We ran LAK with a full core hole on r2SCAN geometries on an O atom (neighbours Ga at 1.84 Å (which has 4 O), Ga at 1.91 Å (3 O), In at 2.16 Å (6 O); 3.09 Å from the defect) at an O vacancy (charge 0; the missing O was bonded to 2 In, 1 Ga and 1 Zn; nearest metals Ga at 1.7 Å, Zn at 1.7 Å, In at 2.5 Å, In at 3.0 Å and Ga at 3.5 Å) in amorphous oxide with a metal composition of In:Ga:Zn = 5:1:3 (remark: such values missed their lab check; a learned potential made the glass) and found that its shift of the onset of the O K-edge absorption (relative to the same atom without the defect) is -0.17 eV and its shift of the centroid of the O K-edge absorption (relative to the same atom without the defect) is 0.05 eV. When an O atom (of a hydroxyl; neighbours Zn at 2.07 Å (which has 5 O), Zn at 2.09 Å (5 O), In at 2.26 Å (7 O); H at 0.988 Å; 0.99 Å from the defect) at interstitial H (charge +1; as a hydroxyl; nearest metals Zn at 2.2 Å, Zn at 2.4 Å, Zn at 2.7 Å, In at 2.7 Å and In at 2.9 Å) in a-InGaZnO4 is calculated with r2SCAN with half a core hole (remark: such values missed their lab check; a learned potential made the glass), the shift of the onset of the O K-edge absorption (relative to the same atom without the defect) is 1.86 eV and the shift of the centroid of the O K-edge absorption (relative to the same atom without the defect) is 0.95 eV. We ran r2SCAN with a full core hole on an O atom (neighbours Zn at 1.94 Å (which has 4 O), Zn at 1.98 Å (4 O), Zn at 1.99 Å (5 O), Zn at 2.15 Å (4 O); 3.55 Å from the defect) at an O vacancy (charge 0; the missing O was bonded to 4 Zn; nearest metals Zn at 1.5 Å, Zn at 1.9 Å, Zn at 2.2 Å, Zn at 2.3 Å and Zn at 3.3 Å) in amorphous In-Zn oxide (In:Zn = 1:3) (remark: such values missed their lab check; a learned potential made the glass; includes a lasting rearrangement of the glass) and found that its shift of the onset of the O K-edge absorption (relative to the same atom without the defect) is -0.20 eV and its shift of the centroid of the O K-edge absorption (relative to the same atom without the defect) is -0.02 eV. We ran r2SCAN with half a core hole on an O atom (neighbours Zn at 1.97 Å (which has 4 O), Zn at 2.02 Å (4 O), In at 2.08 Å (5 O), Zn at 2.10 Å (5 O); 2.47 Å from the defect) at an O vacancy (charge +2; the missing O was bonded to 2 In and 2 Zn; nearest metals Zn at 2.1 Å, In at 2.4 Å, In at 2.5 Å, Zn at 2.5 Å and In at 3.2 Å) in amorphous oxide with a metal composition of In:Ga:Zn = 3:1:2 (remark: such values missed their lab check; a learned potential made the glass) and found that its shift of the onset of the O K-edge absorption (relative to the same atom without the defect) is 0.16 eV and its shift of the centroid of the O K-edge absorption (relative to the same atom without the defect) is -0.05 eV. When an O atom (neighbours Zn at 2.00 Å (which has 4 O), Zn at 2.03 Å (4 O), In at 2.08 Å (4 O), In at 2.20 Å (5 O); 2.93 Å from the defect) at an O vacancy (charge 0; the missing O was bonded to 2 In and 2 Zn; nearest metals Zn at 1.8 Å, In at 1.9 Å, Zn at 2.2 Å, In at 2.5 Å and In at 2.9 Å) in amorphous oxide with a metal composition of In:Ga:Zn = 2:1:2 is calculated with r2SCAN with a full core hole (remark: such values missed their lab check; a learned potential made the glass; it may ionize in a larger cell), the shift of the onset of the O K-edge absorption (relative to the same atom without the defect) is 0.33 eV and the shift of the centroid of the O K-edge absorption (relative to the same atom without the defect) is 0.10 eV. When an O atom (neighbours Ga at 1.92 Å (which has 5 O), In at 2.02 Å (5 O), In at 2.03 Å (6 O); 3.75 Å from the defect) at an O vacancy (charge 0; the missing O was bonded to 2 In, 1 Ga and 1 Zn; nearest metals Zn at 1.4 Å, In at 2.3 Å, In at 2.4 Å, Ga at 2.4 Å and Zn at 3.5 Å) in amorphous In-Ga-Zn oxide (In:Ga:Zn = 2:1:1) is calculated with r2SCAN with half a core hole (remark: such values missed their lab check; a learned potential made the glass; it may ionize in a larger cell), the shift of the onset of the O K-edge absorption (relative to the same atom without the defect) is -0.41 eV and the shift of the centroid of the O K-edge absorption (relative to the same atom without the defect) is 0.42 eV. When an O atom (neighbours Zn at 2.02 Å (which has 4 O), Zn at 2.05 Å (4 O), Zn at 2.11 Å (4 O), In at 2.13 Å (5 O); 2.62 Å from the defect) at an O vacancy (charge 0; the missing O was bonded to 2 In, 1 Ga and 1 Zn; nearest metals In at 1.7 Å, Zn at 1.9 Å, In at 2.5 Å, Ga at 2.6 Å and Zn at 3.5 Å) in amorphous oxide with a metal composition of In:Ga:Zn = 4:2:3 is calculated with LAK with a full core hole on r2SCAN geometries (remark: such values missed their lab check; a learned potential made the glass; it may ionize in a larger cell), the shift of the onset of the O K-edge absorption (relative to the same atom without the defect) is -0.16 eV and the shift of the centroid of the O K-edge absorption (relative to the same atom without the defect) is -0.20 eV. When an O atom (neighbours Zn at 1.94 Å (which has 4 O), Ga at 1.99 Å (5 O), In at 2.19 Å (6 O), In at 2.37 Å (6 O); 1.52 Å from the defect) at an O vacancy (charge +2; the missing O was bonded to 3 In and 1 Zn; nearest metals Zn at 2.1 Å, In at 2.2 Å, In at 2.3 Å, In at 2.3 Å and Ga at 3.4 Å) in amorphous oxide with a metal composition of In:Ga:Zn = 10:1:1 is calculated with r2SCAN with half a core hole (remark: such values missed their lab check; a learned potential made the glass), the shift of the onset of the O K-edge absorption (relative to the same atom without the defect) is 0.28 eV and the shift of the centroid of the O K-edge absorption (relative to the same atom without the defect) is -0.38 eV. When an O atom (neighbours Ga at 1.83 Å (which has 4 O), In at 2.05 Å (5 O), In at 2.19 Å (6 O); 2.9 Å from the defect) at an O vacancy (charge 0; the missing O was bonded to 3 In; nearest metals In at 1.7 Å, In at 1.9 Å, In at 2.6 Å, Ga at 3.4 Å and Ga at 3.5 Å) in amorphous indium-gallium oxide (1:1 In:Ga) is calculated with r2SCAN with a full core hole (remark: such values missed their lab check; a learned potential made the glass), the shift of the onset of the O K-edge absorption (relative to the same atom without the defect) is -0.61 eV and the shift of the centroid of the O K-edge absorption (relative to the same atom without the defect) is -0.04 eV. We ran r2SCAN with half a core hole on an O atom (neighbours Zn at 1.98 Å (which has 5 O), Ga at 2.01 Å (5 O), In at 2.18 Å (5 O), In at 2.25 Å (5 O); 2.79 Å from the defect) at an O vacancy (charge +2; the missing O was bonded to 3 In; nearest metals In at 2.3 Å, In at 2.5 Å, In at 2.7 Å, Ga at 3.3 Å and Ga at 3.9 Å) in amorphous oxide with a metal composition of In:Ga:Zn = 1:2:1 (remark: such values missed their lab check; a learned potential made the glass) and found that its shift of the onset of the O K-edge absorption (relative to the same atom without the defect) is -1.22 eV and its shift of the centroid of the O K-edge absorption (relative to the same atom without the defect) is -0.40 eV. We ran r2SCAN with half a core hole on an O atom (neighbours In at 2.01 Å (which has 5 O), In at 2.06 Å (5 O), In at 2.12 Å (6 O); 2.94 Å from the defect) at an O vacancy (charge +2; the missing O was bonded to 4 In; nearest metals In at 2.5 Å, In at 2.6 Å, In at 2.6 Å, In at 2.8 Å and In at 3.3 Å) in a-In2O3 (remark: such values missed their lab check; a learned potential made the glass) and found that its shift of the onset of the O K-edge absorption (relative to the same atom without the defect) is -0.07 eV and its shift of the centroid of the O K-edge absorption (relative to the same atom without the defect) is 0.26 eV. When an O atom (of a hydroxyl; neighbours In at 2.17 Å (which has 5 O), Zn at 2.26 Å (6 O), In at 2.27 Å (5 O); H at 0.971 Å; 0.97 Å from the defect) at interstitial H (charge +1; as a hydroxyl; nearest metals In at 2.5 Å, In at 2.6 Å, Zn at 2.7 Å, In at 2.8 Å and Zn at 2.8 Å) in amorphous oxide with a metal composition of In:Ga:Zn = 1:1:2 is calculated with LAK with a full core hole on r2SCAN geometries (remark: such values missed their lab check; a learned potential made the glass), the shift of the onset of the O K-edge absorption (relative to the same atom without the defect) is 1.89 eV and the shift of the centroid of the O K-edge absorption (relative to the same atom without the defect) is 0.93 eV.